monoclinic KTa<sub>2</sub>Te<sub>4</sub> (space group C2/m) was studied in r²SCAN, where its magnetic moment equals 0.00 μB/atom. Within r2SCAN+rVV10, a (101) slab of triclinic CdBiSb (space group P1) is found to have a surface energy of 0.46 J/m2. Within r²SCAN, rhombohedral ordered MgSe<sub>0.5</sub>S<sub>0.5</sub> (space group R-3m) is found to have a formation energy of -1.56 eV/atom. Within r²SCAN, triclinic Pb<sub>16</sub>MnZr<sub>15</sub>O<sub>48</sub> (space group P1) is found to have a volume of 14.3 Å³/atom. monoclinic TaPt<sub>3</sub> (space group P2<sub>1</sub>/m) was studied in r²SCAN, where its bulk modulus equals 285 GPa. Within a learned potential, on slabs that it relaxed and DFT didn't, monoclinic PdTe<sub>5</sub> (space group P2/m) is found to have a mean surface energy of the equilibrium shape, from slabs that a learned potential relaxed and DFT didn't of 0.41 J/m², a share of the equilibrium shape on its main form of face, from slabs that a learned potential relaxed and DFT didn't of 31 %, a flatness of the equilibrium shape, from slabs that a learned potential relaxed and DFT didn't of 1.292, an elongation of the equilibrium shape, from slabs that a learned potential relaxed and DFT didn't of 1.01 and a sphericity of the equilibrium shape, from slabs that a learned potential relaxed and DFT didn't of 0.92. Within r2SCANh, monoclinic Sr<sub>7</sub>GeNb<sub>16</sub>O<sub>32</sub> (space group Cm) is found to have a magnetic moment of 0.00 μB/atom. Within r2SCAN+rVV10, a (211) slab of cubic Sm<sub>3</sub>Au<sub>3</sub>Bi<sub>4</sub> (space group I-43d) (remark: may be polar) is found to have a surface energy of 1.06 J/m2. Within r2SCANh, NaCu11(PO4)4 (space group Cm) is found to have a volume of 11.7 Å³/atom. Within HSE06, trigonal BaZnO<sub>2</sub> (space group P3<sub>1</sub>21) is found to have a calculated least direct gap of 3.96 eV and a calculated band gap with spin-orbit coupling of 3.94 eV. monoclinic Zn<sub>8</sub>Ta<sub>15</sub>WN<sub>32</sub> (space group Cm) was studied in r²SCAN, where its formation energy equals -0.96 eV/atom. trigonal Rb<sub>2</sub>Tl<sub>2</sub>V<sub>2</sub>O<sub>7</sub> (space group P-3m1) was studied in r2SCAN+U, where its volume equals 18.9 Å³/atom. Within HSE06 (on a learned potential's structures, which DFT didn't relax again where its forces were small, with any size correction from that potential's own relaxations, and in HSE06's lattice), rhombohedral NiGeO<sub>3</sub> (space group R-3) (ion: Cu, by: interstitial, directions: 1) is found to have a migration barrier for interstitial Cu along the easiest path, by HSE06 of 1.383 eV. Within r²SCAN, rhombohedral LiCo<sub>4</sub>O<sub>8</sub> (space group R-3m) is found to have a volume of 10.0 Å³/atom. monoclinic K<sub>2</sub>GeTe<sub>3</sub> (space group C2/m) was studied in r²SCAN, where its density equals 3.69 g/cm³, its energy above competing phases equals 31 meV/atom and its cohesive energy equals 2.81 eV/atom. Within r²SCAN, trigonal Bi<sub>4</sub>As<sub>2</sub>Se<sub>3</sub> (space group P-3m1) is found to have a formation energy of -0.23 eV/atom.